First-principles data

hafnium tritelluride, V(Hf)[0] in a sheet, cell size N_atoms = 32
functional: PBEsol
height between the outermost atoms: 6.995 Å
mean outward shift of the defect site's first shell of neighbours: -0.088 Å
largest shift of a host atom: 0.615 Å

spinel-type AlFe2O4, Pb(Al), 1 out of 4
functional: PBEsol
lattice constant a: 8.406 Å
mean distance from the doped site to its 4 nearest neighbours: 2.140 Å
change in volume per atom: 5.434 %